Simulation summary

We ran the Boltzmann equation for a metal (r2SCAN, scaled by Ziman's formula, with PBEsol's spin-orbit correction) on HfSiTe (P4/nmm, No. 129) (spin-orbit: if heavy) and found that its phonon-limited resistivity at 77 K by Ziman's formula in r2SCAN, with any correction for spin-orbit coupling is 2.14 μΩ cm.
When RhSCl (P-3m1, No. 164) is calculated with vdW-DF-cx, the density is 5.14 g/cm³ and the energy above competing phases is -7 meV/atom.
We ran PBE0 on LuCdF5 (lutetium cadmium fluoride) (P2_1/c, No. 14) (remark: without LO-TO splitting) and found that its highest zone-center phonon frequency is 488 cm⁻¹.
When La2Gd2Cu2TiO10 (P2_1/c, No. 14) is calculated with r2SCAN+U, the bulk modulus is 148 GPa.
We ran r2SCAN+rVV10 on Ca3Al2O6 (calcium aluminum oxide) (I4/mmm, No. 139) and found that its net magnetic moment is 0.00 μB per atom.
When the Sc-Ru-In compound Sc2Ru3In (P-3m1, No. 164) is calculated with r2SCAN, with independent particles, the film's extinction coefficient k at 365 nm is 2.40 and the film's refractive index n at 365 nm is 3.40.
When the ordered Sb2Te0.5Se2.5 (1 2 0) surface (P2_1, No. 4) is calculated with r2SCAN+rVV10 (remark: perhaps lowered by a distortion), the surface energy is 0.41 J/m².
We ran DFT-HSE06 on Na3CuH4 (sodium copper hydride) (I-42m, No. 121) and found that its computed band gap is 2.79 eV.